DFT results

- CoCu3 (Cmcm), spins 90° spiral: HSE06 hybrid DFT (remark: doubtful: the result may owe much to the strain of another method's geometry) total energy relative to the calculation initialised with parallel magnetic moments -9.069 meV per Co atom
- V2CrFe (Fm-3m), +1.5% shear strain between [110] and [001]: r2SCAN+rVV10 theoretical band gap 0.00 eV
- Ge4RuCo4Ni (P4/mmm): PET-OMat-S (machine-learned potential) elastic modulus C44 12.99 GPa, VRH Poisson's ratio 0.419, longitudinal sound velocity vl (polycrystalline) 4.685 km/s, polycrystalline shear wave velocity 1.753 km/s, Debye temperature from elastic constants 255.7 K
- HfAl3C3Si (R3m): r2SCAN meta-GGA formation enthalpy -0.12 eV per atom